Computed values

formula; space group; system; theory; remark; E_vac − E_F [eV]
CaAg4P2; P42/mnm; (001) surface, 10.2 Å film; PBEsol; -; 4.5
In2Ir; -; slab cut parallel to the (110) plane, about 9 Å thick, with magnesium in place of the outermost indium; r2SCAN; -; 3.9
Ag2Al2Ba(100) surface; No. 139; t_film = 4.4 Å; LDA; -; 2.7
BiScZr; -; slab cut parallel to the (001) plane, ~8 Å thick, indexed on the ordered crystal's axes, outermost Sc replaced by Lu; PBEsol; -; 2.8
Ga2Ir2La(100) surface; No. 129; t_film = 8.5 Å; PBEsol; -; 4.0
ScAgAs2; -; (101) film, about 11 Å thick (on the ordered crystal's own axes), with Li for the outermost Ag; LDA; -; 3.4
Ag2SeTe2(010) surface; No. 12; t_film = 8.2 Å; HSE06; -; 5.3
La5Ag4Cu; P4/mmm; (101) surface, 14.5 Å film; r²SCAN+rVV10; -; 3.2
Mn2CoAl; P4mm; (110) surface, 4.0 Å film; BEEF-vdW; -; 4.6
AuNiPdTi; -; slab cut parallel to the (100) plane, about 8 Å thick, with cadmium in place of the outermost gold; PBEsol; -; 4.4
Sc2ZrGa2; P4/mbm; (101) surface, 12.3 Å film; HISS; -; 3.5
In4NbRh5(110) surface; No. 123; t_film = 8.6 Å; HISS; -; 4.5
Al2AuMg8(001) surface; No. 71; t_film = 14.3 Å; r2SCAN; -; 4.0
Ca2IrLa(100) surface; No. 62; t_film = 3.8 Å; r2SCAN; -; 2.6
Cr3V(110) surface; No. 63; t_film = 9.3 Å; LDA; -; 4.0
PtPdTe3S; -; Ni substituting for Pt in a sheet, 1 in 4; rVV10; doubtful; 4.6